{"formula": "Li2PdO2", "sg": "Immm", "xc": "mBJ", "theoretical E_g^dir − E_g (mBJ) [eV]": 0.50}